Relaxed structures from a DFT study of these cases, among others:
- the reaction Ga(C2H5)* + F* + C2H6(g) → Ga(C2H5)2* + HF(g) at a top Ga atom (originally bonded to 5 F) on GaF3(01-12) at its fivefold site
- the reaction Ga(C2H5)2* + F* → Ga vacancy + GaF(C2H5)2(g) at a top Ga atom (originally bonded to 5 F) on GaF3(01-12) at its fivefold site
- the reaction Ga* + 3 F* → Ga vacancy + GaF3(g) at a top Ga atom (originally bonded to 5 F) on GaF3(01-12) at its fivefold site
- the reaction Ga* + 3 F* + 2 C2H6(g) → Ga vacancy + GaF(C2H5)2(g) + 2 HF(g) at a top Ga atom (originally bonded to 5 F) on GaF3(01-12) at its fivefold site
- the vacancy left by removing a top Ga atom (originally bonded to 5 F) and 3 F on GaF3(01-12) at its fivefold site
- the etch reaction GaF3(s) + 2 C2H6(g) → GaF(C2H5)2(g) + 2 HF(g) of bulk GaF3 (R-3c)
- gaseous GaF(C2H5)2
- the reaction Ga(C2H5)* + F* + Zn(C2H5)2(g) → Ga(C2H5)2* + ZnF(C2H5)(g) at a top Ga atom (originally bonded to 5 F) on GaF3(01-12) at its fivefold site

They can include metastable forms and reference structures, such as a clean host or a free molecule. Learned potentials proposed many of the starting structures, and made any amorphous part.

A slab (C4F142Ga48H10), relaxed in r2SCAN+rVV10 with the first 56 atoms held:
204
Lattice="14.2072 0 0 0.9766 14.1736 0 0 0 30" pbc="T T F"
F 6.819 0.623 6
F 13.922 0.623 6
F 3.511 4.167 6.001
F 10.614 4.166 6
F 7.306 7.71 6
F 14.411 7.71 6
F 3.999 11.253 6
F 11.103 11.253 6
F 2.131 0.551 7.268
F 9.235 0.551 7.268
F 4.355 1.89 7.332
F 11.459 1.89 7.331
F 5.927 4.095 7.269
F 13.031 4.095 7.268
F 1.047 5.433 7.332
F 8.151 5.433 7.331
F 2.62 7.638 7.269
F 9.723 7.638 7.268
F 4.843 8.977 7.332
F 11.947 8.977 7.331
F 6.415 11.182 7.269
F 13.519 11.181 7.269
F 1.536 12.52 7.332
F 8.639 12.52 7.331
Ga 0.254 0.226 7.605
Ga 7.357 0.226 7.605
Ga 4.05 3.77 7.606
Ga 11.153 3.77 7.605
Ga 0.742 7.313 7.606
Ga 7.846 7.313 7.605
Ga 4.538 10.857 7.606
Ga 11.642 10.857 7.605
Ga 3.792 0.278 8.02
Ga 10.896 0.278 8.02
Ga 0.484 3.821 8.02
Ga 7.588 3.821 8.02
Ga 4.28 7.365 8.02
Ga 11.384 7.365 8.02
Ga 0.973 10.908 8.02
Ga 8.076 10.908 8.02
F 7.137 2.047 8.249
F 14.241 2.047 8.249
F 2.252 3.317 8.225
F 9.355 3.317 8.225
F 3.829 5.591 8.25
F 10.933 5.591 8.249
F 6.048 6.86 8.226
F 13.151 6.86 8.225
F 7.626 9.134 8.249
F 14.729 9.134 8.25
F 2.74 10.403 8.226
F 9.844 10.403 8.225
F 4.318 12.678 8.249
F 11.421 12.678 8.249
F 6.536 13.947 8.225
F 13.639 13.947 8.225
F 11.694 3.415 9.449
F 4.581 3.441 9.463
F 1.237 7.027 9.519
F 8.313 7.013 9.5
F 5.067 10.535 9.466
F 12.156 10.548 9.47
F 1.759 14.09 9.469
F 8.857 14.069 9.463
F 3.418 0.883 9.712
F 10.523 0.871 9.714
F 7.211 4.412 9.71
F 14.295 4.425 9.696
F 3.936 7.987 9.704
F 10.985 7.964 9.695
F 7.709 11.495 9.717
F 14.811 11.54 9.701
F 9.577 4.397 10.83
F 11.942 5.753 10.842
F 13.333 7.955 10.79
F 1.549 9.362 10.808
F 5.77 0.891 10.859
F 12.879 0.883 10.88
F 1.013 2.245 10.894
F 8.127 2.227 10.86
F 2.479 4.409 10.852
F 4.841 5.784 10.896
F 2.963 11.549 10.854
F 10.055 11.512 10.882
F 5.304 12.88 10.881
F 12.392 12.865 10.892
F 6.256 7.967 10.964
F 8.599 9.307 10.963
Ga 0.472 0.457 11.224
Ga 7.574 0.459 11.211
Ga 4.285 4.01 11.209
Ga 11.386 3.995 11.184
Ga 4.748 11.099 11.211
Ga 11.862 11.08 11.241
Ga 8.07 7.528 11.303
Ga 0.934 7.608 11.332
Ga 0.716 4.035 11.434
Ga 11.642 7.541 11.448
Ga 4.031 0.475 11.476
Ga 11.128 0.459 11.478
Ga 7.84 3.996 11.465
Ga 4.492 7.568 11.468
Ga 1.213 11.077 11.462
Ga 8.308 11.102 11.484
F 9.836 7.03 11.738
F 2.222 0.07 11.845
F 9.317 0.055 11.842
F 10.848 2.29 11.831
F 6.026 3.57 11.824
F 13.131 3.579 11.843
F 2.745 7.102 11.823
F 11.34 9.367 11.812
F 6.494 10.691 11.83
F 13.613 10.686 11.818
F 0.928 12.93 11.844
F 8.006 12.939 11.833
F 3.747 2.303 11.853
F 0.438 5.803 11.865
F 7.523 5.799 11.857
F 4.225 9.395 11.862
F 0.124 1.122 13.018
F 7.195 1.12 12.98
F 3.923 4.64 12.995
F 11.017 4.626 12.953
F 0.613 8.188 12.969
F 4.385 11.733 12.988
F 11.502 11.693 13.031
F 7.699 8.048 13.116
F 4.56 0.129 13.245
F 11.672 0.106 13.234
F 8.424 3.646 13.213
F 1.308 3.703 13.224
F 12.201 7.158 13.209
F 1.775 10.777 13.212
F 8.836 10.82 13.24
F 4.948 7.244 13.308
F 10.107 8.334 13.857
F 11.985 2.39 14.386
F 6.354 4.576 14.358
F 8.764 5.984 14.439
F 6.732 11.709 14.416
F 13.847 11.687 14.415
F 2.477 1.026 14.473
F 9.584 1.059 14.459
F 4.931 2.411 14.481
F 2.059 13.03 14.471
F 9.138 13.116 14.476
Ga 4.57 4.202 14.646
Ga 11.58 4.171 14.618
F 13.412 4.435 14.599
F 5.429 9.513 14.56
F 12.297 9.504 14.558
Ga 0.692 0.626 14.678
Ga 7.776 0.736 14.665
Ga 4.949 11.314 14.668
Ga 8.549 7.82 14.808
Ga 12.057 11.33 14.753
Ga 11.565 7.748 14.928
Ga 1.039 4.06 15.027
Ga 8.141 4.25 15.045
Ga 1.433 11.231 15.044
Ga 4.294 0.65 15.097
Ga 11.384 0.676 15.068
Ga 5.054 7.682 15.112
Ga 8.524 11.367 15.077
F 2.903 3.729 15.32
F 11.406 5.855 15.311
F 3.32 10.831 15.345
F 13.259 0.245 15.39
F 6.147 0.252 15.392
F 7.626 2.403 15.428
F 9.965 3.727 15.373
F 8.105 9.53 15.383
F 10.36 10.937 15.403
F 11.866 13.052 15.44
F 0.577 2.332 15.543
F 4.476 5.848 15.466
F 6.811 7.347 15.532
F 0.873 9.512 15.466
F 4.789 12.988 15.454
F 1.091 5.448 16.052
F 9.987 7.769 16.107
F 12.908 7.692 16.158
F 3.957 8.24 16.322
F 7.735 4.802 16.648
H 13.005 11.242 16.588
F 3.921 1.242 16.694
F 11.115 1.304 16.675
F 1.169 11.867 16.673
F 8.137 11.916 16.69
Ga 14.104 9.045 17.097
H 11.768 10.061 17.183
C 12.771 10.467 17.345
H 1.726 7.411 17.376
C 1.089 7.909 18.109
H 13.911 6.253 18.395
H 1.741 8.555 18.704
C 12.843 11.186 18.694
H 13.821 11.644 18.836
H 12.086 11.97 18.768
C 14.563 6.896 18.988
H 1.066 6.249 19.508
H 12.671 10.483 19.511
H 13.948 7.38 19.75
